Task: estimate the rigid-ion Morse (force field) result for Li2O in Fm-3m (+6.75% shear strain between [001] and [110]).
Answer: ΔE vs. the undeformed cell 7.863 meV per atom and stress in shear 4.510 GPa

Q: What does r²SCAN give for ordered Mg1.5Zn0.5Ag in P4/mmm, #123?
A: The ρ is 5.505 g cm⁻³, the mean nearest-neighbour distance is 2.846 Å, the a-axis lattice constant is 3.293 Å, the cell parameter along the c axis is 9.846 Å and the ⟨d⟩ from the Zn site to its 8 NNs is 2.839 Å.

Q: What does HSEsol give for α-WP2 (under uniaxial strain of +3% in the [100] direction)?
A: The density of states within about 0.2 eV of the Fermi energy is 0.175 states/eV per atom, the ΔE vs. the undeformed cell is 16.76 meV per atom and the uniaxial tensile stress (negative in compression) is 12.24 GPa.

Task: estimate the PET-OMat-S (machine-learned potential) result for ZnAgIn in P4/nmm, #129.
Answer: C11 49.67 GPa, C12 65.22 GPa, C13 39.37 GPa, C33 133.8 GPa and C44 24.35 GPa

Task: estimate the LDA result for In4Se3S2 in C2/m.
Answer: density of states within about 0.2 eV of the Fermi energy 0.256 states/eV per atom

Q: What does optB88-vdW give for InAl2N3 in P-3m1, #164?
A: The average volume per atom is 9.9 A^3/atom.

Q: What does LDA give for Pd4Pt2Ge3 in Amm2, #38?
A: The density of states within about 0.4 eV of the Fermi energy is 0.224 states/eV per atom.

Q: What does M06-SX give for RbHS in Cmcm, #63?
A: The calculated smallest valence-to-conduction band gap at the same k-point is 4.209 eV.

Task: estimate the PET-OMAD-S (machine-learned potential) result for CdGe2Sn3Se6 in C2/m, #12.
Answer: highest Γ-point phonon frequency of the simulation cell 151.1 1/cm

Task: estimate the r2SCAN+SOC result for Ta8AlGaGe2 in P422 (-2.4% biaxial strain in the (001) plane).
Answer: average volume per atom 16.3 A^3/atom

Task: estimate the r²SCAN result for Fe7Al2 in P-3m1 (at 9 GPa).
Answer: density of states within about 0.2 eV of the Fermi energy 0.487 states/eV per atom, spin polarisation of the electronic states near the Fermi level -33.89 % and largest local spin magnetic moment μ_spin 2.578 μ_B

Task: estimate the rev-vdW-DF2 result for HgSiAsH in P3m1, #156.
Answer: lowest optical-branch frequency at the BZ center (negative for an imaginary mode) 19.03 1/cm